Simulation summary

Within r²SCAN with semicore states, an O atom (bonded to 4 In at 2.14 to 2.30 Å) in non-crystalline In–Ga–Zn oxide with [In]:[Ga]:[Zn] = 3:1:1 (no defects, quench #2) (remark: such values missed their lab check; a learned potential made the glass) is found to have a C_Q(¹⁷O) of -1.43 MHz. a cluster of 3 Ag atoms on the clean β-Si3N4(0001) surface (unreacted with the surface) was studied in PBEsol (remark: the same calculation in r2SCAN+rVV10 missed its lab check; the surface is metastable, as it has a lower form; the flat form isn't level), where its energy of the heaped or upright form less the flat-lying form equals 1.24 eV. Within optB88-vdW//rev-vdW-DF2, AlH2F(ads) → AlHF(ads) + H(ads) on CoAl(110) with mixed Al/Co termination (remark: this method puts whole depositions too far uphill) is found to have a reaction energy with each species adsorbed separately of -0.19 eV. Within transition-state theory on ωB97M-V//r²SCAN+rVV10, the reaction O-AlEt2* + H2O + H2O → O-AlEt(OH)* + C2H6 + H2O (co-reactant's ligand exchange; following O-H* + AlEt3 → O-AlEt2* + C2H6; the grafted Al is bonded to one O and one OH of the surface) on hydroxylated α-cristobalite SiO2(101) with 4.9 single silanols per nm² (surface supercell of 1.63 nm²) (remark: r2SCAN+rVV10 missed its lab check on barriers) is found to have a log10 of the rate coefficient in s⁻¹ for crossing the barrier out of the adsorbed state at 100 °C of 2.0, a log10 of the rate coefficient in s⁻¹ for crossing the barrier out of the adsorbed state at 200 °C of 4.1, a log10 of the rate coefficient in s⁻¹ for crossing the barrier out of the adsorbed state at 300 °C of 5.4 and a log10 of the rate coefficient in s⁻¹ for crossing the barrier out of the adsorbed state at 400 °C of 6.4. Within harmonic transition-state theory on rev-vdW-DF2, the reaction Ru(dmbd)(CO)3* → Ru(dmbd)(CO)2* + CO* on Ru(0001) precovered with 0.6 dmbd per nm² (1.59 nm² cell, dmbd: 2,3-dimethylbutadiene) (remark: this method missed its lab check on clean surfaces' barriers; a ligand is bound by another atom than usual; may be too fast, as any rise to the separated fragments isn't counted) is found to have a lg(k_fwd/s⁻¹) at 200 °C of 10.2, a lg(k_fwd/s⁻¹) at 300 °C of 10.6 and a lg(k_fwd/s⁻¹) at 400 °C of 10.9. Within r²SCAN+rVV10, the reaction O-H* + HfI4 → O-HfI3* + HI on Cu2O(100) with 5.6 bridging OH per nm² (a model of copper's native oxide) (1.43 nm² cell) is found to have a length of the new Hf-O bond in the product of 1.89 Å. N at the Σ9 (221)[1-10] symmetric tilt grain boundary in fcc Rh (interstitial, 1.15 solute atoms per nm²) was studied in PBEsol + Landauer transport (remark: the same calculation in r2SCAN missed its lab check on pure metals' clean boundaries; may not be converged), where its added area-specific resistance vs. the undoped boundary equals 0.032 fΩ m², its specific resistance equals 0.439 fΩ m², its mean reflection coefficient for electrons equals 49.7 % and its ballistic Landauer conductance per unit area equals 1.131 ×10¹⁵ S/m². Within ωB97X-D3(BJ), gaseous SnF4(OH2)⁻ (doublet, in loosely held pieces, anion of: aquatetrafluorotin) is found to have a ZPE of 0.856 eV, a minimum harmonic frequency ω_min of 28 cm-1 and a highest harmonic vibrational frequency of 3816 cm-1. OH on the 2×1 reconstructed Si(100) surface terminated by one Cl per dimer atom (coverage 0.85 × 10¹⁴ cm⁻², molecular state) was studied in r²SCAN+rVV10 (remark: at best metastable, as a reacted form is lower in r2SCAN+rVV10; a bond of the surface opens), where its Bader charge on the adsorbate (net, positive for electron loss) equals -0.84 e, its adsorbate-induced shift of the vacuum level equals -0.20 eV and its absolute net spin population of the adsorbate from Hirshfeld analysis equals 0.00 μ_B. An In atom (neighbours O at 2.05, 2.06, 2.10 and 2.11 Å; nearest metal Zn at 3.07 Å; 2.53 Å from the defect) at an O vacancy (charge +2; the missing O was bonded to 1 In, 1 Ga and 1 Zn; nearest metals Ga at 2.1 Å, In at 2.5 Å, Zn at 2.5 Å, In at 3.3 Å and Ga at 3.4 Å) in low-density amorphous structure of InGaZnO4 at 4.75 grams per cubic centimetre was studied in r2SCAN (remark: such values missed their lab check, which had only other elements; a learned potential made the glass; the sign means little, as η is near 1), where its ¹¹⁵In quadrupolar coupling constant C_Q equals 373 MHz and its electric field gradient asymmetry parameter equals 1. Within LDA, polar orthorhombic (Pca21) Hf0.5Zr0.5O2 with Ti on 6.25% of the cation sites (stress-free, one quasi-random Hf15Zr15Ti2O64 cell, single domain, axis 1 the long one and 3 along the polarization as counted from fluorite) (remark: not checked against measurements) is found to have a stress-form piezoelectric constant (e33) of -1.69 C/m², a stress-form piezoelectric constant (e31) of -1.61 C/m², a stress-form piezoelectric constant (e32) of -1.71 C/m², a stress-form piezoelectric constant (e15) of -0.28 C/m² and a stress-form piezoelectric constant (e24) of 0.80 C/m². C2/m β-Ga2O3 as a free-standing (-201) film of 6 cation layers (indexed on a 12.2 × 3.0 × 5.8 Å cell, 2×1 cell, with 2 × (O replaced by NH) on each face per 45 Å² cell) was studied in r²SCAN+rVV10 (remark: not checked against measurements), where its surface stress component parallel to the 6.08 Å lattice vector (positive = tensile) equals -3.70 N/m, its in-plane surface stress normal to the 6.08 Å lattice vector (positive = tensile) equals -3.13 N/m and its shear surface stress abs(f_12) (axis 1 along the 6.08 Å lattice vector) equals 0.01 N/m.